First-principles data

Ca2W2N5 in C2/m, dilute Ba solute by DFT-r2SCAN (remark: it replaces Ca) => heat of solution at saturation 0.06 eV, change of volume 5.6 Å³ per solute atom
Zr$_{5}$Si$_{4}$ in P4$_{1}$2$_{1}$2, #92, isolated La impurity by DFT-r2SCAN (remark: it replaces Zr) => heat of solution at saturation 0.67 eV, change of volume 13.9 Å³ per solute atom